DLPNO-CCSD(T)/CBS//B3LYP-D4 plus ωB97M-V/SMD solvation gives the aqueous cleavage of the Si-Ge bond of SiH3-GeH3 (a cluster model of SiGe) by HF (3 further explicit waters, etchant at 1 mol/L, associative path) (remark: this method missed its lab check; the change with temperature is unreliable; ωB97M-V's barriers for Ge and SiGe are far above those from measured etch rates) a log10 of the Eyring rate per bond in s⁻¹ (80 °C, 1 mol/L of etchant) of -2.3.

LC-ωPBE-D3(BJ)/SMD//B3LYP-D4 predicts that Si–H bond oxidation in Si(OH)2F-H by aqueous peracetic acid (PAA) (3 further explicit waters, etchant at 1 mol/L, multistep oxidation) (remark: this method missed its lab check; the change with temperature is unreliable) has a log10 of the Eyring rate per bond in s⁻¹ (80 °C, 1 mol/L of etchant) of -5.4.

LC-ωPBE-D3(BJ)/SMD//B3LYP-D4 predicts that the aqueous cleavage of the Si-O bond of Si(OH)3-OHf(OH)3 (a cluster model of a silicate of Hf) by water (helped by H3PO4) (3 further explicit waters, etchant at 1 mol/L, associative path) (remark: this method missed its lab check; the change with temperature is unreliable; the metal has fewer neighbors than in many solids, so may react far more easily than its film; the metal may hold too few waters; forms with a further bridge, which can be much lower, were left out) has a log10 of the Eyring rate per bond in s⁻¹ (80 °C, 1 mol/L of etchant) of 0.5 and a log10 of the Eyring rate per bond in s⁻¹ (160 °C, 1 mol/L of etchant) of 2.5.

LC-ωPBE-D3(BJ)/SMD//B3LYP-D4 gives the aqueous cleavage of the Si-Si bond of Si(SiH3)F2-SiH3 (a cluster model of silicon) by OH⁻ (3 further explicit waters, etchant at 1 mol/L, associative path) (remark: this method missed its lab check; the change with temperature is unreliable) a log10 of the Eyring rate per bond in s⁻¹ (80 °C, 1 mol/L of etchant) of 4.0.

ωB97M-V/C-PCM//B3LYP-D4 gives Si-H bond breaking in Si(OH)3-H (etch species: HF2⁻, solvent: water) (3 further explicit waters, etchant at 1 mol/L, associative path) (remark: this method missed its lab check; the change with temperature is unreliable) a log10 of the Eyring rate per bond in s⁻¹ (80 °C, 1 mol/L of etchant) of 2.8.

PBE0-D3(BJ)/SMD//B3LYP-D4 gives the aqueous cleavage of the Ge-O bond of GeH2(GeH3)-OH (a cluster model of germanium) by HF with H3O⁺ (3 further explicit waters, etchant at 1 mol/L, its parts already together, associative path) (remark: this method missed its lab check; the change with temperature is unreliable; rough, as its top isn't a saddle) a log10 of the Eyring rate per bond in s⁻¹ (80 °C, 1 mol/L of preassociated etchant) of 9.1.

r²SCAN-D4/SMD//B3LYP-D4 gives Si-H bond breaking in SiHF2-H (etch species: HF2⁻, solvent: water) (3 further explicit waters, etchant at 1 mol/L, associative path) (remark: this method missed its lab check; the change with temperature is unreliable) a log10 of the Eyring rate per bond in s⁻¹ (80 °C, 1 mol/L of etchant) of 7.6.

r²SCAN-D4/SMD//B3LYP-D4 gives the aqueous cleavage of the Ge-O bond of Ge(OH)3-OSi(OH)3 (a cluster model of SiGe's oxide) by H2O2 (keeping its O-O bond) (3 further explicit waters, etchant at 1 mol/L, associative path) (remark: this method missed its lab check; the change with temperature is unreliable) a log10 of the Eyring rate per bond in s⁻¹ (80 °C, 1 mol/L of etchant) of 4.9.

r²SCAN-D4/SMD//B3LYP-D4 predicts that the aqueous cleavage of the Si-H bond of Si(SiH3)3-H (a cluster model of silicon) by HF2⁻ with NH4⁺ (3 further explicit waters, etchant at 1 mol/L, its parts already together, associative path) (remark: this method missed its lab check; the change with temperature is unreliable) has a log10 of the Eyring rate per bond in s⁻¹ (80 °C, 1 mol/L of preassociated etchant) of -0.8.

ωB97M-V/C-PCM//B3LYP-D4 gives the aqueous cleavage of the Ti-O bond of Ti(OH)3-OTi(OH)3 (a cluster model of TiO2) by H2O2 (keeping its O-O bond) (3 further explicit waters, etchant at 1 mol/L, a path on which the metal first binds the new group) (remark: this method missed its lab check; the change with temperature is unreliable; the metal has fewer neighbors than in many solids, so may react far more easily than its film; the metal may hold too few waters; ωB97M-V's barriers on metals are below measured ones; forms with a further bridge, which can be much lower, were left out) a log10 of the Eyring rate per bond in s⁻¹ (80 °C, 1 mol/L of etchant) of 2.9.

ωB97M-V/C-PCM//B3LYP-D4 predicts that the aqueous cleavage of the Si-N bond of Si(OSiH3)(NH2)2-NHSiH3 (a cluster model of silicon oxynitride) by HF2⁻ (3 further explicit waters, etchant at 1 mol/L, associative path) (remark: this method missed its lab check; the change with temperature is unreliable; probably overstates the barrier, as another protonated group would leave first; ωB97M-V's Si-N barriers are far below those from measured etch rates) has a log10 of the Eyring rate per bond in s⁻¹ (80 °C, 1 mol/L of etchant) of 0.5.

ωB97M-V/C-PCM//B3LYP-D4 predicts that the reaction of NH2OH, via its O atom, with the WO3 cluster model WO2(OH)-OWO2OH that breaks the W–O bond in aqueous solution (3 further explicit waters, etchant at 1 mol/L, a path on which the metal first binds the new group) (remark: this method missed its lab check; the change with temperature is unreliable; rough, as its top isn't a saddle; B3LYP-D4 and ωB97M-V disagree, so the saddle may be misplaced; the metal has fewer neighbors than in many solids, so may react far more easily than its film; the metal may hold too few waters; ωB97M-V's barriers on metals are below measured ones; forms with a further bridge, which can be much lower, were left out) has a log10 of the Eyring rate per bond in s⁻¹ (80 °C, 1 mol/L of etchant) of -2.4.

r²SCAN-D4/SMD//B3LYP-D4 predicts that the aqueous cleavage of the B-O bond of [B(OH)3-OSiH3]⁻ (a cluster model of borosilicate glass) by HF2⁻ (3 further explicit waters, etchant at 1 mol/L, dissociative path) (remark: this method missed its lab check; the change with temperature is unreliable; continuum solvation is poor at so high a charge) has a log10 of the Eyring rate per bond in s⁻¹ (80 °C, 1 mol/L of etchant) of 6.9.

LC-ωPBE-D3(BJ)/SMD//B3LYP-D4 gives the aqueous cleavage of the Sn-O bond of Sn(OH)3-OGa(OH)2(H2O) (a cluster model of an oxide of In, Ga, Zn or Sn, such as IGZO or ITO) by H2O2 (keeping its O-O bond) (3 further explicit waters, etchant at 1 mol/L, a path on which the metal first binds the new group) (remark: this method missed its lab check; the change with temperature is unreliable; the metal has fewer neighbors than in many solids, so may react far more easily than its film; the metal may hold too few waters; ωB97M-V's barriers on metals are below measured ones; forms with a further bridge, which can be much lower, were left out) a log10 of the Eyring rate per bond in s⁻¹ (80 °C, 1 mol/L of etchant) of 5.3.

PBE0-D3(BJ)/SMD//B3LYP-D4 gives Ge-Si bond breaking by HF(aq) in SiGe modeled as a Ge(SiH3)(OH)2-SiH3 cluster (3 further explicit waters, etchant at 1 mol/L, associative path) (remark: this method missed its lab check; the change with temperature is unreliable; ωB97M-V's barriers for Ge and SiGe are far above those from measured etch rates) a log10 of the Eyring rate per bond in s⁻¹ (80 °C, 1 mol/L of etchant) of -10.2.

LC-ωPBE-D3(BJ)/SMD//B3LYP-D4 gives the aqueous oxidation of the Ge-H bond of GeH2(SiH3)-H (a cluster model of SiGe) by HO2⁻ (3 further explicit waters, etchant at 1 mol/L, one-step oxidation) (remark: this method missed its lab check; the change with temperature is unreliable; B3LYP-D4 and ωB97M-V disagree, so the saddle may be misplaced; ωB97M-V's barriers for Ge and SiGe are far above those from measured etch rates) a log10 of the Eyring rate per bond in s⁻¹ (80 °C, 1 mol/L of etchant) of -12.2.

r²SCAN-D4/SMD//B3LYP-D4 gives the aqueous oxidation of the Si-Si bond of SiF-Si at a corner of a ten-atom cage cut from silicon and capped with H, as on a (111) face (a cluster model of silicon) by HO2⁻ (3 further explicit waters, etchant at 1 mol/L, multistep oxidation) (remark: this method missed its lab check; the change with temperature is unreliable) a log10 of the Eyring rate per bond in s⁻¹ (80 °C, 1 mol/L of etchant) of 3.7.

LC-ωPBE-D3(BJ)/SMD//B3LYP-D4 gives the aqueous cleavage of the Si-N bond of Si(CH3)2(NH2)-NHSiH3 (a cluster model of SiCN) by HF2⁻ (3 further explicit waters, etchant at 1 mol/L, associative path) (remark: this method missed its lab check; the change with temperature is unreliable; probably overstates the barrier, as another protonated group would leave first; ωB97M-V's Si-N barriers are far below those from measured etch rates) a log10 of the Eyring rate per bond in s⁻¹ (80 °C, 1 mol/L of etchant) of 1.2.

r²SCAN-D4/SMD//B3LYP-D4 predicts that the aqueous cleavage of the Ge-H bond of Ge(GeH3)2(OH)-H (a cluster model of germanium) by OH⁻ (3 further explicit waters, etchant at 1 mol/L, associative path) (remark: this method missed its lab check; the change with temperature is unreliable; rough, as its top isn't a saddle; ωB97M-V's barriers for Ge and SiGe are far above those from measured etch rates) has a log10 of the Eyring rate per bond in s⁻¹ (80 °C, 1 mol/L of etchant) of -2.6.

LC-ωPBE-D3(BJ)/SMD//B3LYP-D4 predicts that HF2⁻ attack on a SiH3-SnH3 cluster representing SiGeSn with Si–Sn bond rupture in aqueous medium (3 further explicit waters, etchant at 1 mol/L, associative path) (remark: this method missed its lab check; the change with temperature is unreliable) has a log10 of the Eyring rate per bond in s⁻¹ (80 °C, 1 mol/L of etchant) of 0.9.

ωB97M-V/C-PCM//B3LYP-D4 gives Si–Ge oxidation by HO2⁻(aq) in SiGe modeled as the SiHF2-GeH3 cluster (3 further explicit waters, etchant at 1 mol/L, multistep oxidation) (remark: this method missed its lab check; the change with temperature is unreliable; ωB97M-V's barriers for Ge and SiGe are far above those from measured etch rates) a log10 of the Eyring rate per bond in s⁻¹ (80 °C, 1 mol/L of etchant) of 7.1.

LC-ωPBE-D3(BJ)/SMD//B3LYP-D4 gives aqueous-phase Si–O bond scission by HF + H3O⁺ in the SiO2 model cluster SiF3-OSi(OH)3 (3 further explicit waters, etchant at 1 mol/L, its parts already together, associative path) (remark: this method missed its lab check; the change with temperature is unreliable) a log10 of the Eyring rate per bond in s⁻¹ (80 °C, 1 mol/L of preassociated etchant) of 4.5.

PBE0-D3(BJ)/SMD//B3LYP-D4 predicts that the aqueous oxidation of the Ge-H bond of GeH(GeH3)2-H (a cluster model of germanium) by peracetic acid with HF (3 further explicit waters, etchant at 1 mol/L, its parts already together, one-step oxidation) (remark: this method missed its lab check; the change with temperature is unreliable; B3LYP-D4 and ωB97M-V disagree, so the saddle may be misplaced; ωB97M-V's barriers for Ge and SiGe are far above those from measured etch rates) has a log10 of the Eyring rate per bond in s⁻¹ (80 °C, 1 mol/L of preassociated etchant) of -2.1.

PBE0-D3(BJ)/SMD//B3LYP-D4 gives the aqueous cleavage of the Mo-O bond of MoO2(OH)-OMoO2OH (a cluster model of MoO3) by two HF (3 further explicit waters, etchant at 1 mol/L, its parts already together, a path on which the metal first binds the new group) (remark: this method missed its lab check; the change with temperature is unreliable; the metal has fewer neighbors than in many solids, so may react far more easily than its film; the metal may hold too few waters; ωB97M-V's barriers on metals are below measured ones; forms with a further bridge, which can be much lower, were left out) a log10 of the Eyring rate per bond in s⁻¹ (80 °C, 1 mol/L of preassociated etchant) of 6.9.